Ti₂Ag (I4/mmm) by EAM (force field) => atomic volume 17.9 Å³ per atom
Ni2ZnGe (Fm-3m) by RPBE => atomic volume 12.6 Å³ per atom